crystal, symmetry, functional, result
LaDyO2Cl2, "P2_1/m, #11", r2SCAN+rVV10, depth of the hole polaron level 1.95 eV; hole self-trapping energy 0.67 eV; hole polaron migration barrier 0.19 eV
(NH4)4KMgZn6In2F21, "P1, #1", r²SCAN, depth of the hole polaron level 3.06 eV; hole self-trapping energy 1.45 eV